{"compound": "am-InGaZnO₄", "system": "In atom (bonded to 5 O; to 6 O without the defect; 3.72 Å from the defect) at an O vacancy (charge +2; the missing O was bonded to 3 In and 1 Zn; nearest metals Zn at 1.7 Å, In at 2.2 Å, In at 2.3 Å, Ga at 3.1 Å and Ga at 3.3 Å)", "method": "LAK on r²SCAN geometries", "remark": "such values missed their lab check, which had only other elements; a learned potential made the glass; includes a lasting rearrangement of the glass", "nuclear quadrupole interaction constant C_Q(¹¹⁵In) [MHz]": -310}